crystal  space group  theory  remark  mean electron effective mass [m_e]
Ba3SiSe3SO  Cm  DFT-PBEsol  doubtful  0.80
CsPS2  R-3m  TASK  -  0.26
Cd₃Mg₂SSe₄  #160  HISS  -  0.18
Li₃ClI₂  #44  DFT (LDA)  -  0.38
Ca₃Sc₂O₆  #139  r2SCAN+D3(BJ)  -  1.51
RbNaLi2Se2  P4mm  optB88-vdW  -  0.27
KInW₂O₈  #164  rMS-RPBEl  -  4.46
ZrSn3SSe7  P3m1  rVV10  doubtful: the gap is so narrow that the bands may be inverted  0.47
Cd₃Zn₃S₅Se  #156  DFT (LDA)  -  0.11
MgSnS₂  #186  rVV10  -  0.42
MgSc2HfO6  R-3  mBJ  -  3.47
Fr2RbBiH6  Fm-3m  HSE12  -  0.47
Cs2Mg2PAs  P4mm  DFT (r2SCAN)  -  0.44
Mg₂CuGaS₄  #121  BEEF-vdW  -  0.23
BeAgAuGeS4  I-4  DFT-PBEsol  doubtful: the gap is so narrow that the bands may be inverted  0.10
ScCd₂BiO₆  #146  r2SCAN+D3(BJ)-ATM  -  0.29